{"compound": "surface dissociation step N(CH3)3* + * → CH3N(CH2)CH3* + H* on Al/Ni-terminated NiAl(110)", "method": "harmonic transition-state theory on rev-vdW-DF2", "remark": "this method missed its lab check on barriers", "lg(k_fwd/s⁻¹) at 200 °C": 0.3, "lg(k_fwd/s⁻¹) at 300 °C": 2.4, "lg(k_fwd/s⁻¹) at 400 °C": 3.9, "base-10 logarithm of the per-site reverse rate constant in s⁻¹ at 300 °C and unit coverages": 5.7, "log10 of the reactive sticking coefficient at 300 °C": -6.2}